Task: estimate the LAK on r²SCAN geometries result for an O atom (bonded to 1 In, 1 Ga and 1 Zn; 3.85 Å from the defect) at interstitial H (charge -1; as a hydroxyl; nearest metals Zn at 2.3 Å, In at 2.4 Å, Zn at 2.4 Å, Zn at 2.5 Å and Zn at 2.8 Å) in InGaZnO4 in the amorphous state (remark: such values missed their lab check; a learned potential made the glass; it may ionize in a larger cell; metals trap two of the electrons, and in HSE06 such forms are almost never as stable as charge +1; includes a lasting rearrangement of the glass).
Answer: C_Q(¹⁷O) 4.51 MHz